First-principles data

## WNb₇IrTi₇La₈O₄₈ in P1, no. 1
r2SCANh results
calculated bandgap energy: 2.18 eV

## ZrTb₅N₆ in C2/m, no. 12
r2SCAN meta-GGA results
elastic modulus (E): 330 GPa

## Mg₅Ag₄Ca₅F₂₄ in P2₁/c, no. 14
r2SCAN+rVV10 results
magnetic moment per atom: 0.00 μB/atom

## AlMgAsTe in Pna2₁, no. 33
HSE06 hybrid DFT results
magnetic moment per atom: 0.00 μB/atom

## RuReTiSc₂BaGe in P4/nmm, no. 129
r2SCAN meta-GGA results
V/N: 21.2 Å^3/atom

## Ni5Pt4 in I4/mmm, (101) surface
r2SCAN meta-GGA results
work function: 4.81 eV

## Mn₄Y₃CaSrK₃O₁₆ in P2₁/m, no. 11
r2SCAN meta-GGA results
K0: 120 GPa

## Al₂LiSbTe₂(001) surface in I4̄m2, no. 119
r2SCAN+rVV10 results
ionisation potential from a semi-local functional: 3.96 eV
semi-local DFT electron affinity (EA): 2.25 eV

## Pt₂Pd₂Co(011̄5) surface in R3̄m, no. 166
r2SCAN meta-GGA results
surface energy per unit area: 1.66 J m⁻²

## SrLiAs(210) surface in Pnma, no. 62
r2SCAN meta-GGA results
Ead (intact NH₃, r2SCAN): -0.83 eV

## Ta₂Cs₄S₁₁ in Pca2₁, no. 29
r2SCAN+rVV10 results
shear modulus μ: 9 GPa
elastic modulus (E): 23 GPa

## VCuK₂Te₄ in Fddd, no. 70
r2SCAN meta-GGA results
r2SCAN electronic dielectric constant: 9.56

## Tl₄Au₂Ca₅(010) surface in Pbam, no. 55
r2SCAN meta-GGA results
surface energy per unit area: 0.75 J m⁻²

## Pt₃Zn₂O₈ in P4₃32, no. 212
r2SCAN meta-GGA results
calculated bandgap energy: 1.15 eV

## Th₂CsAs₂P in P3m1, no. 156
r2SCAN+rVV10 results
V/N: 32.0 Å^3/atom

## Hf₁₂CsN₁₅ in P6̄2m, no. 189
r2SCAN meta-GGA results
magnetic moment per atom: 0.00 μB/atom